Calculated properties

Compound & System & Method & Remark & Result \\
\hline
gas-phase ion-pair formation e⁻ + Ru(Me-amd)(CO) → Ru(CO)⁺ + Me-amd⁻ + e⁻ & Me-amd: N,N'-dimethylacetamidinato & ωB97M-V//ωB97X-D3(BJ) & not checked against measurements & thermochemical threshold energy at 0 K 9.14 eV \\
gas-phase ion-pair formation e⁻ + Nb(OEt)5 → Nb(OEt)4⁺ + OEt⁻ + e⁻ & - & r2SCAN-D4//ωB97X-D3(BJ) & not checked against measurements & thermochemical threshold energy at 0 K 7.01 eV \\
gas-phase DEA reaction AgCl(C2H4) + e⁻ → Ag(C2H4) + Cl⁻ & - & PBE0-D3(BJ)//ωB97X-D3(BJ) & not checked against measurements & thermochemical threshold energy at 0 K 0.65 eV \\
single Ru adatom on a pseudomorphic Pd bilayer on Ru(0001) & - & PBEsol & not checked against measurements; the added element's arrangement is assumed & hopping diffusion barrier in the easiest direction 0.097 eV \\
oxidation of the Si–H bond in the silicon cluster model Si(SiH3)F2–H by aqueous H2O2 & reactants plus 3 explicit H2O, etchant conc. 1 M, multistep oxidative route & ωB97M-V/C-PCM//B3LYP-D4 & this method missed its lab check; the change with temperature is unreliable; probably too high, as this functional overestimates saddles with a long O-O bond & log10 of the Eyring rate per bond in s⁻¹ (80 °C, 1 mol/L of etchant) -4.1 \\
splitting of a free CCl2Br molecule into neutral CCl2 and Br fragments & - & r2SCAN-D4//ωB97X-D3(BJ) & not checked against measurements & bond dissociation energy at 0 K 2.45 eV \\
a-InGaZnO4 (cooling rate 3 K/ps) & O atom (of a hydroxyl; neighbours Zn at 2.13 Å (which has 5 O), In at 2.21 Å (5 O), In at 2.49 Å (6 O); H at 0.970 Å; 0.97 Å from the defect) at interstitial H (charge +1; as a hydroxyl; nearest metals Zn at 2.4 Å, Zn at 2.5 Å, In at 2.6 Å, In at 2.8 Å and Ga at 3.3 Å), 1 eV line broadening, absolute energy scale set by the measured peak of ZnO & r2SCAN with half a core hole & such values missed their lab check; a learned potential made the glass & onset of the O K-edge absorption (where the cross-section reaches 0.25 Mb) 532.93 eV; centroid of the O K-edge absorption (over 528 to 548 eV) 539.64 eV; peak energy of the O K-edge absorption (1st of 2 peaks) 535.9 eV; peak energy of the O K-edge absorption (2nd of 2 peaks) 538.6 eV \\
As on S's site in free-standing monolayer 1T-SnS2 & - & HSE06 & a further charge may be stable & highest stable charge 1 e; lowest stable charge -1 e \\
a-In–Ga–Zn–O with cation ratio In:Ga:Zn = 1:2:1 & O atom (bonded to 1 In, 1 Ga and 1 Zn; 2.64 Å from the defect) at interstitial H (charge -1; as H on metal; nearest metals Ga at 1.7 Å, In at 2.1 Å, In at 2.4 Å, Zn at 2.8 Å and In at 3.0 Å) & r2SCAN & such values missed their lab check; a learned potential made the glass; usually not the lowest form at this charge; includes a lasting rearrangement of the glass & quadrupole coupling C_Q of ¹⁷O 4.30 MHz; field-gradient asymmetry η 0.29 \\
monoclinic P21/c ZrO2 with 18.8% cation-site Sc doping and 4.69% of O sites vacant for charge compensation & no applied stress, one SQS realization with cell contents Zr26Sc6O61 & LDA & not checked against measurements & calculated band gap (counting any defect levels) 3.6 eV \\
polar o-phase (Pca21) Hf0.5Zr0.5O2 (101) film with 8 layers of metal ions and vacuum on both sides & polarization along the c axis, alternating Hf/Zr layers, per 37 Å² surface cell: 3 adsorbed H2O per side, 1 H⁺ moved from the positive to the negative side & r2SCAN+rVV10 & not checked against measurements & spacing between cation layers 1 and 2 (counted from the polarization's positive face) 1.641 Å; spacing between cation layers 2 and 3 (counted from the polarization's positive face) 1.907 Å; spacing between cation layers 3 and 4 (counted from the polarization's positive face) 1.780 Å; spacing between cation layers 4 and 5 (counted from the polarization's positive face) 1.828 Å; spacing between cation layers 5 and 6 (counted from the polarization's positive face) 1.804 Å; spacing between cation layers 6 and 7 (counted from the polarization's positive face) 1.841 Å \\
bond scission of adsorbed CH3NH that gives CH2NH* and H* on molybdenum (111) & - & harmonic transition-state theory on r2SCAN+rVV10//rev-vdW-DF2 & the same calculation in rev-vdW-DF2 missed its lab check on barriers & log10 of the forward rate constant in s⁻¹ (200 °C) 6.5; log10 of the forward rate constant in s⁻¹ (300 °C) 7.5; log10 of the forward rate constant in s⁻¹ (400 °C) 8.3; log10 of the backward rate constant in s⁻¹ (300 °C, per site at unit coverages) 4.4 \\